DFT results

Q: What does r2SCAN meta-GGA give for an O atom (bonded to 3 In and 1 Ga; to 2 In and 1 Ga without the defect; 3.96 Å from the defect) at an O vacancy (charge 0; the missing O was bonded to 1 Ga and 2 Zn; nearest metals Ga at 1.5 Å, Zn at 1.5 Å, Zn at 2.2 Å, Ga at 3.2 Å and Ga at 3.6 Å) in amorphous InGaZnO₄ (a-InGaZnO₄) (remark: such values missed their lab check; a learned potential made the glass)?
A: The quadrupole coupling C_Q of ¹⁷O is 2.99 MHz and the field-gradient asymmetry η is 0.28.

Task: estimate the r2SCAN meta-GGA result for an O atom (bonded to 3 In and 1 Ga; 2.93 Å from the defect) at an O vacancy holding one H (charge +1; as H on metal; the missing O was bonded to 2 In and 1 Ga; nearest metals Ga at 1.6 Å, In at 2.1 Å, In at 2.9 Å, In at 3.1 Å and Ga at 3.2 Å) in amorphous In-Ga-Zn oxide (In:Ga:Zn = 4:2:3) (remark: such values missed their lab check; a learned potential made the glass).
Answer: quadrupole coupling C_Q of ¹⁷O -2.85 MHz and field-gradient asymmetry η 0.61